Calculated properties

rev-vdW-DF2//r²SCAN+rVV10 run on Si(100)-(2×1), with one H on each dimer atom, reaction Si-H* + SnCl4 → Si-Cl* + SnHCl3, 1.18 nm² cell (remark: not checked against measurements) finished: adsorbed-product state energy with respect to the isolated reactants = -0.50 eV, overall reaction energy, separated reactants to separated products = -0.24 eV, ΔE_des (gaseous product) = 0.26 eV
RPBE//rev-vdW-DF2 run on the reaction Mo((CH3)3CN)* → Mo(CH3C(CH2)(CH3)N)* + H* on Mo/Si-terminated tetragonal MoSi2(110) (remark: this method puts whole depositions too far uphill) finished: energy change of the surface reaction, each species adsorbed on its own = 0.69 eV
r²SCAN+rVV10//rev-vdW-DF2 run on Ru(PF2)* → Ru* + PF2* on the Ru(0001) surface (remark: this method puts whole depositions too far uphill) finished: energy change of the surface reaction, each species adsorbed on its own = -0.17 eV
rev-vdW-DF2 run on reaction Ta(N(CH3)2)3(NH)* → Ta(N(CH3)2)3N* + H* on N-terminated ε-TaN(10-11) (remark: this method puts whole depositions too far uphill) finished: energy change of the surface reaction, each species adsorbed on its own = -0.68 eV
rev-vdW-DF2 run on dissociation of adsorbed CH3NHC into adsorbed CH2NHC and H on Ni(111) (remark: not checked against measurements) finished: energy change of the surface reaction, each species adsorbed on its own = 0.63 eV
r²SCAN+rVV10 run on NH2/NH-terminated amorphous Si3N4 (4.3 NH2/nm², 4.3 NH/nm²), reaction [C4H8O]* + Ru(PhEt)(Et-chd) → [C4H8O]Ru(PhEt)* + Et-chd (Ru(PhEt)(Et-chd) = (1-ethyl-1,4-cyclohexadiene)(ethylbenzene)ruthenium) at a full inhibitor layer of butanal (bound by butanal → C4H8O*; 0.9 per nm²), A = 1.16 nm² per cell (remark: not checked against measurements; a spectator ligand has slipped on or left its metal; its edge-sharing tetrahedra may be unusually reactive; one patch of a glass that a learned potential made; the slab has a lower form) finished: adsorbed-product state energy with respect to the isolated reactants = 1.37 eV, overall reaction energy, separated reactants to separated products = 2.22 eV
rev-vdW-DF2//r²SCAN+rVV10 run on amorphous SiO2 with 4.1 OH per nm², reaction O-[C4H12NSi]* + HfCp(OMe)3 → O-Hf(C5H5)(OMe)2* + [C4H12NSi]OMe (HfCp(OMe)3 = (cyclopentadienyl)trimethoxohafnium) at a full inhibitor layer of bis(dimethylamino)dimethylsilane (bound by SiMe2(NMe2)2 + H* → SiC4H12N* + C2H7N; 2.1 per nm²), 1.45 nm² cell (remark: not checked against measurements; one patch of a glass that a learned potential made; the separated products may be too high; the slab has a lower form) finished: overall reaction energy, separated reactants to separated products = 0.02 eV
r²SCAN+rVV10//rev-vdW-DF2 run on the reaction Ni(CH2CHCH)(Cp)* → Ni(Cp)* + CH2CHCH* on Ni/Si-terminated NiSi(111) (remark: this method puts whole depositions too far uphill) finished: energy change of the surface reaction, each species adsorbed on its own = -0.81 eV
RPBE//rev-vdW-DF2 run on surface step AlH3(N(CH3)3)* → AlH2(N(CH3)3)* + H* on the Ir(111) surface (remark: this method puts whole depositions too far uphill) finished: energy change of the surface reaction, each species adsorbed on its own = -0.10 eV
r²SCAN+rVV10//rev-vdW-DF2 run on CH3CC* ⟶ CH2CC* + H* at the Si-terminated (011) facet of IrSi (lattice constants b < a < c) (remark: not checked against measurements) finished: energy change of the surface reaction, each species adsorbed on its own = 0.58 eV
optB88-vdW//rev-vdW-DF2 run on the reaction CF3C(O)CC(O)O* → CF3C(O)CCO* + O* on Cu(111) (remark: not checked against measurements) finished: energy change of the surface reaction, each species adsorbed on its own = 0.17 eV
optB88-vdW//rev-vdW-DF2 run on the reaction Al(C2H5)2* + RuF5* → Al(C2H5)2F* + RuF4* on Al-terminated RuAl(100) (remark: this method puts whole depositions too far uphill) finished: energy change of the surface reaction, each species adsorbed on its own = -2.67 eV
optB88-vdW//rev-vdW-DF2 run on dissociation of adsorbed BHF2 into adsorbed BHF and F on Mo(111) (remark: not checked against measurements) finished: energy change of the surface reaction, each species adsorbed on its own = -0.22 eV
HSE06-D3(BJ)//r²SCAN+rVV10 run on amorphous InGaZnO4 with 6.9 OH per nm², reaction O-H* + O-Zr(C5H5)(NMe2)2* → (O)2Zr(C5H5)(NMe2)* + HNMe2 (later ligand exchange; following O-H* + ZrCp(NMe2)3 → O-Zr(C5H5)(NMe2)2* + HNMe2; the grafted Zr is bonded to two O of the surface), 1.16 nm² cell (remark: not checked against measurements; may be largely strain; one patch of a glass that a learned potential made) finished: reaction energy ΔE_r to the isolated products = 1.56 eV, E_rxn, adsorbed final state, no desorption = 0.25 eV, desorption energy of the volatile product = 1.31 eV
r²SCAN+rVV10 run on hydroxylated α-Al2O3(0001) with 15.3 bridging OH/nm², reaction O-H* + Mo(NtBu)2(NMe2)2 → O-Mo(NtBu)2(NMe2)* + HNMe2 (first ligand exchange), A = 1.37 nm² per surface cell (remark: not checked against measurements; other bonds change too) finished: reaction energy ΔE, separated reactants → separated products = -1.45 eV, reaction energy to the adsorbed product state, referenced to the separated reactants, before desorption = -0.67 eV
optB88-vdW//r²SCAN+rVV10 run on amorphous Ta2O5 with 4.7 OH per nm², reaction Mo(CO)6 → Mo(CO)5* + CO, 1.27 nm² cell (remark: not checked against measurements; one patch of a glass that a learned potential made; the slab has a lower form) finished: adsorbed-product state energy with respect to the isolated reactants = -0.29 eV, overall reaction energy, separated reactants to separated products = 0.07 eV, ΔE_des (gaseous product) = 0.36 eV